DFT results

crystal; space group; case; theory; theoretical Eg [eV]; experimental value
CuAu₅Sn₄; -; (110)-oriented film, about 12 Å thick, with In for the outermost Sn; hybrid DFT (HSE06); 0.00; -
Mg₂Ga₂Al₃; C2/m; -; hybrid DFT (HSE06); 0.00; -
Rb₂LiMnH₆; P-3m1; -; hybrid DFT (HSE06); 2.85; -
K₈CoCuP₄; P2/m; -; PBEsol+DMFT; 0.00; -
Sc₃CoIn₃Ge₂(10-10); P-62m; 12.1 Å film; hybrid DFT (HSE06); 0.00; -
LuCuSi(11-20); P6₃/mmc; 4.1 Å film; hybrid DFT (HSE06); 0.58; -
Ca₂LaTaO₆(010); C2/m; 11.7 Å film; hybrid DFT (HSE06); 4.15; -
Hf₂ZrSe₄Te₂; Cm; -; HSE06+D3; 0.40; -
LaY₃Zr₄O₁₄; R-3m; -; LAK; 3.80; -
Al5As3Sb2; Cm; (010) surface, 4.2 Å film; MS2; 1.99; -
alpha-cristobalite AlPO₄(110); -; 10.2 Å film; HSE06@PBE; 7.16; bulk AlPO4 (phase not stated): optical gap = 8.1 eV
MoPt3Ni3; P63/m; (0001) surface, 10.7 Å film; hybrid DFT (HSE06); 0.00; -
4H-Ag; P63/mmc; (10-11) surface, 9.0 Å film; DFT (PBEsol); 0.00; bulk Ag (phase not stated): band gap = 0 eV (a metal, no gap)
Ti₅CN₄(110); I4/mmm; 4.2 Å film; hybrid DFT (HSE06); 0.00; -
Sr₂ZnNAs(100); P2₁/m; 6.5 Å film; PBEsol+U; 0.37; -
Hf₂NbSnS₈; P2/m; atomically thin sheet, 2 layers; HSE06+D3(BJ); 0.00; -